LAK on r2SCAN geometries gives an In atom (bonded to 5 O at 2.09 to 2.30 Å) in amorphous InGaZnO_x (In/Ga/Zn molar ratio 3/1/1) (undefected host, quenched structure no. 3) (remark: such values missed their lab check, which had only other elements; a learned potential made the glass) a ¹¹⁵In quadrupolar coupling constant C_Q of 127 MHz.